Simulation summary

| Crystal | Space group | Method | Result |
|---|---|---|---|
| WLiFrO4 | #82 | r2SCAN+U | average net Bader charge per Fr atom 0.92 e; average net Bader charge per Li atom 0.90 e; average net Bader charge per W atom 2.97 e; average net Bader charge per O atom -1.20 e |
| CoSbF5 | #15 | r2SCAN+U shifted to the HSE06 gap | refractive index along the b axis at 589 nm 1.65; refractive index along the a axis at 589 nm 1.72; refractive index n for 589 nm light polarised normal to (001) 1.75 |
| HgCd(SeCN)4 | I-4 | r2SCAN | VB1–VB2 splitting 0.09 eV |
| Ti3AsSe3 | #176 | r2SCAN | magnetic polarization J 0.068 T; spin polarization at the Fermi level -21 % |
| SnInBa | #194 | r2SCAN | bulk modulus B0 34 GPa |
| Rh5Hf | #65 | r2SCAN | modulus of rigidity (G) 125 GPa; elastic modulus 321 GPa; Poisson's ratio (μ) 0.28; volumetric mass density 13.1 g/cm³; hydrostatic bulk modulus 249 GPa; universal anisotropy factor AU 0.39 |
| La2YAlN | P4/mmm | r2SCAN+rVV10 | modulus of rigidity (G) 50.9 GPa; elastic modulus 125 GPa; Poisson's ratio (μ) 0.23; volumetric mass density 5.47 g/cm³; hydrostatic bulk modulus 77.0 GPa; universal anisotropy factor AU 0.22 |
| NaO2F2 | #2 | HSE06 | theoretical smallest direct band-gap energy Eg,dir 2.00 eV |
| Zr2CoAg | P4/mmm | r2SCAN | EFG tensor eigenvalue Vzz for Zr 1.49 ×10²¹ V/m²; EFG asymmetry (Zr) 0.02; absolute value of eQV_zz/h at the zirconium nucleus 6.34 MHz; highest-frequency Zr NQR line 1.90 MHz; EFG tensor eigenvalue Vzz for Co 0.41 ×10²¹ V/m²; EFG asymmetry (Co) 0.06 |
| SnFeZnLaO6 | #7 | r2SCAN+U shifted to the HSE06 gap | refractive index approximately perpendicular to (001) at a wavelength of 589 nm 2.12; refractive index along the b axis at 589 nm 2.13; n(589 nm) at 8° from the a axis 2.16 |
| Be2RaAs2 | #139 | r2SCAN+SOC | VB split-off energy 0.52 eV; spin-orbit-induced spin splitting in the valence band 0.00 meV; coefficient α of the SOC-induced valence-band spin splitting 0.00 eV Å; conduction-electron spin splitting 0.00 meV; linear spin-splitting coefficient of the conduction band 0.00 eV Å |
| Ti2MnS6 | #164 | r2SCAN+rVV10 | total magnetic moment per atom 0.33 μ_B/atom |